Calculated properties

[optB88-vdW//rev-vdW-DF2] reaction Ir(MeCp)(cod)* + H* → Ir(cod)* + MeCpH* on Ir(211), MeCpH: 1-methylcyclopentadiene, cod: 1,5-cyclooctadiene (remark: the same calculation in rev-vdW-DF2 missed its lab check; a much lower path may exist): activation barrier from the separately adsorbed reactants = 1.42 eV